Calculated properties

wurtzite CdSe [P63mc], As on Se's site; DD-RSH-CAM (remark: this charge state isn't settled); nearest-neighbour distance d_NN of As (neighbour: Se), charge +5: 2.42 Å; magnitude of the As displacement from its lattice site for defect charge +5: 2.29 Å; nearest-neighbour distance d_NN of As (neighbour: Se), charge +3: 2.43 Å; magnitude of the As displacement from its lattice site for defect charge +3: 2.30 Å; nearest-neighbour distance d_NN of As (neighbour: Cd), charge 0: 2.60 Å; magnitude of the As displacement from its lattice site for defect charge 0: 0.07 Å